Simulation summary

r²SCAN gives the tantalum interstitial in rutile TiO<sub>2</sub> in #136 (remark: this charge state isn't settled) a nearest-neighbour Ta–O distance, charge state +4 of 1.88 angstrom.

r²SCAN gives tantalum substituting for hafnium in triclinic ZrHfO<sub>4</sub> in #2 (chemically ordered alloy) a nearest-neighbour Ta–O distance, charge state 0 of 2.01 angstrom, a magnitude of the Ta displacement from its lattice site for defect charge 0 of 0.03 angstrom, a nearest-neighbour Ta–O distance, charge state -1 of 2.07 angstrom and a magnitude of the Ta displacement from its lattice site for defect charge -1 of 0.06 angstrom.

DD-RSH-CAM predicts that Ta on Cu's site in Cu2O in Pn-3m (remark: this charge state isn't settled) has a nearest-neighbour Ta–O distance, charge state +3 of 1.81 angstrom, a magnitude of the Ta displacement from its lattice site for defect charge +3 of 0.42 angstrom, a nearest-neighbour Ta–O distance, charge state +1 of 1.95 angstrom, a magnitude of the Ta displacement from its lattice site for defect charge +1 of 0.02 angstrom, a nearest-neighbour Ta–O distance, charge state -1 of 1.75 angstrom and a magnitude of the Ta displacement from its lattice site for defect charge -1 of 0.17 angstrom.

DD-RSH-CAM predicts that tantalum substituting for gallium in alpha-Ga<sub>2</sub>O<sub>3</sub> in #167 has a nearest-neighbour Ta–O distance, charge state +2 of 1.90 angstrom, a magnitude of the Ta displacement from its lattice site for defect charge +2 of 0.02 angstrom, a nearest-neighbour Ta–O distance, charge state +1 of 1.92 angstrom and a magnitude of the Ta displacement from its lattice site for defect charge +1 of 0.05 angstrom.